| Formula | System | Theory | Remark | Result |
|---|---|---|---|---|
| HfF$_{4}$(100) slab | ligand transfer F* + Si(CH3)4 → CH3* + SiF(CH3)3, which hands CH3 to a top Hf atom (originally bonded to 6 F), surface unit cell of 1.52 nm² | ωB97M-V//r2SCAN+rVV10 | not checked against measurements | pre-reaction adsorption energy, negative for a bound state -0.58 eV; overall reaction energy, separated reactants to separated products 0.61 eV; ΔE$_{rxn}$ (separated reactants → adsorbed products, before desorption) -0.42 eV; E$_{des}$(product) 1.04 eV |
| clean silicon (001) 2×1 surface with one germanium atom just beneath the site | reaction BH3(g) → BH2* + H* (dissociative adsorption) at the two atoms of one dimer (bare Si and bare Si), surface cell area 2.36 nm² | rev-vdW-DF2//r2SCAN+rVV10 | not checked against measurements | adsorption energy prior to reaction, negative for binding -1.94 eV; reaction energy from separated reactants to product -1.92 eV |
| amorphous SiO2 with 4.1 F per nm² | ligand transfer F* + SiCl4 → Cl* + SiFCl3, which hands Cl to a top Si atom (originally bonded to 3 O and 1 F), 1.45 nm² cell | r2SCAN+rVV10 | not checked against measurements; one patch of a glass that a learned potential made | pre-reaction adsorption energy, negative for a bound state -0.53 eV; overall reaction energy, separated reactants to separated products 0.03 eV; ΔE$_{rxn}$ (separated reactants → adsorbed products, before desorption) -0.13 eV; E$_{des}$(product) 0.16 eV |
| bare Si(100), with buckled dimers (p(2×2)) | etch step NF3(g) → F (on 1 Si) + NF2 (on 1 Si) (NF3 breaking its N-F bond), 1.18 nm² cell | r2SCAN+rVV10 | not checked against measurements | pre-reaction adsorption energy, negative for a bound state -0.30 eV; reaction energy relative to the separated reactants -4.75 eV |
| H-covered 4H-SiC(000-1) with bilayer steps | reaction CH4(g) + H* → CH3* + H2(g) (exchange with a surface group; the two bonds swap partners) at a surface Si atom at a step's edge, 2.62 nm² cell | r2SCAN+rVV10 | not checked against measurements | adsorption energy prior to reaction, negative for binding -0.14 eV; reaction energy ΔE, separated reactants → separated products 0.37 eV; ΔE$_{rxn}$ from the separated reactants to the adsorbed products, prior to desorption 0.34 eV; energy required to desorb the gaseous product 0.04 eV |
| H-covered AlN(0001)-2×2 with N adatoms | reaction SiH4(g) + H* → SiH3* + H2(g) (exchange with a surface group; the molecule's H atom bonds to the surface group's H atom, and the rest of the molecule stays on the surface) at a surface N adatom, 1.00 nm² cell | RPBE//r2SCAN+rVV10 | not checked against measurements | adsorption energy prior to reaction, negative for binding 0.11 eV |
| Ge(111) surface with each topmost Ge atom bonded to one H atom | etch step (*Ge)3GeH + CF2(g) → (*Ge)2GeH-CF2-*Ge (CF2 inserting into the Ge-Ge back bond), 1.25 nm² supercell | HSE06-D3(BJ)//r2SCAN+rVV10 | not checked against measurements | pre-reaction adsorption energy (negative = favorable) -0.13 eV; product energy relative to the separated reactants -0.85 eV |
| β-Si$_{3}$N$_{4}$(0001) with mixed NH$_{2}$ (6.0 per nm²) and NH (6.0 per nm²) termination | reaction N-H* + Hf(OtBu)4 → N-Hf(OtBu)3* + tBuOH (first ligand exchange), surface cell area 1.50 nm² | r2SCAN+rVV10 | not checked against measurements | adsorption energy prior to reaction, negative for binding -0.96 eV; reaction energy ΔE, separated reactants → separated products -0.09 eV; reaction energy at the most stable site found, from separated reactants to separated products -0.16 eV; ΔE$_{rxn}$ from the separated reactants to the adsorbed products, prior to desorption -0.49 eV; energy required to desorb the gaseous product 0.40 eV |
| uncovered W(110) surface | reaction N2H4 → NH2* + NH2* (dissociative adsorption), surface cell area 1.13 nm² | rev-vdW-DF2//r2SCAN+rVV10 | not checked against measurements | adsorption energy prior to reaction, negative for binding -1.84 eV; reaction energy from separated reactants to product -4.02 eV; ΔE$_{rxn}$ from the separated reactants to the product, at the most favourable site found -4.58 eV |
| fluorinated (110) facet of rutile-phase TiO$_{2}$ bearing 5.2 terminally bonded and 5.2 bridge-bonded fluorine atoms per nm² | etch step *TiF2 + HCl(g) → *TiF2-Cl + H (on 1 O) (HCl splitting its H-Cl bond), initial-state bond distances from one Ti at the site: 1.86, 1.90, 1.90 and 2.02 Å to O, 1.97 and 1.97 Å to F, surface cell of 1.15 nm² | RPBE//r2SCAN+rVV10 | not checked against measurements; sensitive to the slab's thickness; the surface is metastable, as it has a lower form | pre-reaction adsorption energy, negative for a bound state 0.06 eV |
| AlF$_{3}$/α-AlF$_{3}$(01$\bar{1}$2) with one AlF$_{3}$ unit added | ligand transfer F* + Hacac → acac* + HF, which hands acac to the added Al atom (originally bonded to 5 F), surface unit cell of 1.92 nm² | rev-vdW-DF2//r2SCAN+rVV10 | not checked against measurements | pre-reaction adsorption energy, negative for a bound state -2.00 eV; overall reaction energy, separated reactants to separated products -0.58 eV; ΔE$_{rxn}$ (separated reactants → adsorbed products, before desorption) -1.26 eV; E$_{des}$(product) 0.68 eV; energy change of reaction at infinite separation of reactants and products, using the lowest-energy form of the surface found -0.63 eV |
| OH-covered wurtzite ZnO(0001) with 5.6 bridging OH groups per nm² | reaction OH* + EtSH → SEt* + H2O (surface group's replacement), surface cell area 1.08 nm² | r2SCAN+rVV10 | not checked against measurements; the polar slab has an unscreened field | adsorption energy prior to reaction, negative for binding -0.70 eV |
| NiCl$_{2}$(10$\bar{1}$4) slab | ligand transfer Cl* + CF3COOH → CF3COO* + HCl, which hands CF3COO to a top Ni atom (originally bonded to 5 Cl), surface unit cell of 1.44 nm² | rev-vdW-DF2//r2SCAN+rVV10 | not checked against measurements | pre-reaction adsorption energy, negative for a bound state -0.79 eV; overall reaction energy, separated reactants to separated products 0.61 eV; ΔE$_{rxn}$ (separated reactants → adsorbed products, before desorption) 0.21 eV; E$_{des}$(product) 0.41 eV; energy change of reaction at infinite separation of reactants and products, using the lowest-energy form of the surface found 0.45 eV |
| monolayer WS2 | etch step ClF3(g) → ClF2 (near the surface, with no covalent bond to it) + F (on 1 S), where the ClF2 is held as an anion (ClF3 breaking its Cl-F bond), 1.39 nm² cell | r2SCAN+rVV10 | not checked against measurements | pre-reaction adsorption energy (negative = favorable) -0.37 eV; product energy relative to the separated reactants -0.31 eV |
| (100) crystal plane of beta-phase ZrF$_{4}$, as a surface | ligand transfer F* + SiHCl(CH3)2 → Cl* + SiHF(CH3)2, which hands Cl to a top Zr atom (originally bonded to 6 F), surface unit cell of 1.54 nm² | HSE06-D3(BJ)//r2SCAN+rVV10 | not checked against measurements | pre-reaction adsorption energy, negative for a bound state -0.90 eV; overall reaction energy, separated reactants to separated products -0.12 eV; ΔE$_{rxn}$ (separated reactants → adsorbed products, before desorption) -0.93 eV; E$_{des}$(product) 0.80 eV |
| bare monoclinic HfO2(-111) | reaction AlMe3 → AlMe2* + Me* (dissociative adsorption), 1.31 nm² surface cell | rev-vdW-DF2//r2SCAN+rVV10 | not checked against measurements | adsorption energy prior to reaction (negative values indicate binding) -2.05 eV; reaction energy ΔE (separated reactants → product) -1.78 eV |
| bare GaN(10-10) | etch step PF3(g) → F (on 1 Ga) + PF2 (on 1 Ga and 1 N) (PF3 breaking its P-F bond), 0.99 nm² cell | RPBE//r2SCAN+rVV10 | not checked against measurements; the path starts from an adduct | pre-reaction adsorption energy (negative = favorable) 0.21 eV |
| (0001)-oriented α-Al$_{2}$O$_{3}$ with a hydroxylated surface, 15.3 bridge-bonded OH per nm² | reaction O-H* + MgCp2 → O-Mg(C5H5)* + CpH (first ligand exchange), surface cell area 1.37 nm² | r2SCAN+rVV10 | not checked against measurements | adsorption energy prior to reaction, negative for binding -1.12 eV; reaction energy ΔE, separated reactants → separated products -0.28 eV; reaction energy at the most stable site found, from separated reactants to separated products -1.28 eV; ΔE$_{rxn}$ from the separated reactants to the adsorbed products, prior to desorption -0.91 eV; energy required to desorb the gaseous product 0.63 eV |
| bare monoclinic ZrO2(001) | etch step *Zr + *OH + HF(g) → *Zr-F + H2O(g) (HF turning OH into H2O; once the site has reacted with 1 HF), 1.07 nm² cell | ωB97M-V//r2SCAN+rVV10 | not checked against measurements; the surface is metastable, as it has a lower form | pre-reaction adsorption energy, negative for a bound state -0.84 eV; overall reaction energy, separated reactants to separated products 0.79 eV; reaction energy from the separated reactants to the separated products, at the best site found -0.14 eV; ΔE$_{rxn}$ (separated reactants → adsorbed products, before desorption) -1.02 eV |
| hydroxylated In$_{2}$O$_{3}$ (bixbyite) (111), 3.4 bridging OH/nm^2 | reaction O-H* + Ti(OiPr)4 → O-Ti(OiPr)3* + iPrOH (first ligand exchange), surface cell area 1.78 nm² | HSE06-D3(BJ)//r2SCAN+rVV10 | not checked against measurements | adsorption energy prior to reaction, negative for binding -2.41 eV; reaction energy ΔE, separated reactants → separated products -1.61 eV; reaction energy at the most stable site found, from separated reactants to separated products -1.97 eV; ΔE$_{rxn}$ from the separated reactants to the adsorbed products, prior to desorption -3.05 eV; energy required to desorb the gaseous product 1.44 eV |
| monolayer h-BN | reaction HfCl4 → HfCl3* + Cl* (dissociative adsorption), 1.35 nm² surface cell | rev-vdW-DF2//r2SCAN+rVV10 | not checked against measurements | adsorption energy prior to reaction (negative values indicate binding) -0.40 eV; reaction energy ΔE (separated reactants → product) 2.00 eV |
| otherwise H-covered Si(001)-2×1, with one Sn atom just under the site | reaction SiH2Cl2(g) → SiH2Cl* + Cl* (dissociative adsorption) at the two atoms of one dimer (bare Si and bare Si), 2.36 nm² cell | r2SCAN+rVV10 | not checked against measurements | adsorption energy prior to reaction, negative for binding -0.39 eV; reaction energy from separated reactants to product -2.35 eV |
| (001)-(2×1) surface of Si$_{0.25}$Ge$_{0.75}$, hydrogen-terminated away from the reaction site | reaction SiH2Cl2(g) → SiH2Cl* + Cl* (dissociative adsorption) at the two atoms of one dimer (bare Si and bare Si), surface cell area 2.51 nm² | r2SCAN+rVV10 | not checked against measurements; one random arrangement of the alloy | adsorption energy prior to reaction, negative for binding -0.41 eV; reaction energy from separated reactants to product -2.37 eV |
| bare TiN(100) surface | reaction SiMe2(NMe2)2 → SiMe2(NMe2)* + NMe2* (dissociative adsorption), surface cell area 1.16 nm² | rev-vdW-DF2//r2SCAN+rVV10 | not checked against measurements; its electronic state is in doubt | adsorption energy prior to reaction, negative for binding -1.17 eV |